{"compound": "Ni₆Ge₂Si", "space_group": "P6̄2m, #189", "system": "(101̄0) face, 5.6 Å film", "method": "optPBE-vdW", "remark": "doubtful: it includes the strain energy of another functional's geometry", "specific surface energy [J/m²]": 1.6}
{"compound": "NaSrAs", "space_group": "F4̄3m, #216", "system": "(110) face, 12.6 Å film", "method": "MACE-MPA-0 (machine-learned potential)", "specific surface energy [J/m²]": 0.5}
{"compound": "Hf4TiC5", "space_group": "I4/m", "system": "(100) surface, 14.4 Å film", "method": "SG4", "remark": "doubtful", "N(E) within ~0.2 eV of EF [states/eV per atom]": 0.144}
{"compound": "FeRhNi₂", "space_group": "I4/mmm, #139", "method": "DFT-PBEsol", "bulk modulus B [GPa]": 228}